mTASK predicts that a Cu-on-Zn substitution (CuZn) in ZnSiO3 (zinc metasilicate) [Ibam] (sublattice concentration 1/8) has a net spin moment of the cell of 0.997 μB and a largest spin moment on one atom of 0.744 μB.

DFT (r2SCAN) predicts that an As-on-Se substitution (AsSe) in NaSe (disodium diselenide) [P63/mmc] (sublattice concentration 1/16) has a net spin moment of the cell of 1 μB and a largest spin moment on one atom of 0.319 μB.

DFT (r2SCAN) gives a neutral H vacancy in CaH2O2 [P-3m1] (70-atom cell) a net spin moment of the cell of 1 μB and a largest spin moment on one atom of 0.890 μB.

r2SCAN+rVV10 predicts that a neutral H interstitial in In6ReO12 [R-3] (38-atom cell) has a net spin moment of the cell of 3 μB and a largest spin moment on one atom of 1.055 μB.

DFT (r2SCAN) gives a Ga-on-C substitution (GaC) in CO4Si [P21] (sublattice concentration 1/4) a net spin moment of the cell of 1 μB and a largest spin moment on one atom of 0.508 μB.

r2SCAN+rVV10 gives a Ge-on-Bi substitution (GeBi) in BiCs2LaSe4 [P2/m] (sublattice concentration 1/4) a net spin moment of the cell of 1 μB and a largest spin moment on one atom of 0.159 μB.

r2SCAN+D4 gives an Au-on-Cd substitution (AuCd) (site 1 of 3) in ordered Cd0.75Hg0.25Se [Pm] (sublattice concentration 1/12) (remark: doubtful) a net spin moment of the cell of 0.250 μB and a largest spin moment on one atom of 0.058 μB.

DFT (LDA) gives an As-on-Se substitution (AsSe) in Ag3RbSe2 [P-3m1] (sublattice concentration 1/12) (remark: doubtful: the moment doesn't fit the electron count, so bands are partly filled on this k-mesh) a net spin moment of the cell of 0.555 μB and a largest spin moment on one atom of 0.255 μB.

DFT-PBEsol gives a Cu-on-Sc substitution (CuSc) (site 2 of 2) in Sc2S3 (scandium sesquisulfide) [Fddd] (sublattice concentration 1/16) (remark: doubtful: the moment doesn't fit the electron count, so bands are partly filled on this k-mesh) a net spin moment of the cell of 1.45 μB and a largest spin moment on one atom of 0.388 μB.

HISS gives a Pd-on-Fe substitution (PdFe) in FeIr3 [P4/mmm] (sublattice concentration 1/8) (remark: doubtful) a net spin moment of the cell of 5.191 μB.

vdW-DF2 gives a neutral Sn self-interstitial (Sn_i) in BaF6SnV [P1] (27-atom supercell) a net spin moment of the cell of 8.998 μB and a largest spin moment on one atom of 2.455 μB.

r2SCAN+rVV10 gives a neutral I vacancy defect (VI) in ClI2Li3 [Imm2] (30-atom supercell) a net spin moment of the cell of 1 μB and a largest spin moment on one atom of 0.036 μB.

LDA+U predicts that a Co-on-Te substitution (CoTe) in γ-tellurium(IV) oxide [P212121] (sublattice concentration 1/8) has a net spin moment of the cell of 5 μB and a largest spin moment on one atom of 3.088 μB.

DFT-PBEsol predicts that a neutral Rb vacancy in RbK3Na2As2 [P3m1] (32-atom cell) (remark: doubtful) has a net spin moment of the cell of 0.488 μB and a largest spin moment on one atom of 0.060 μB.

SCAN+rVV10 gives a neutral Rb vacancy defect (VRb) in ordered K0.5Rb0.5UO3 [Fm-3m] (40-atom supercell) a net spin moment of the cell of 7 μB and a largest spin moment on one atom of 0.940 μB.

HSEsol predicts that a P-on-S substitution (PS) (site 4 of 4) in CoS4Zr2 [Cm] (12.5% P doping) has a net spin moment of the cell of 3.006 μB and a largest spin moment on one atom of 1.869 μB.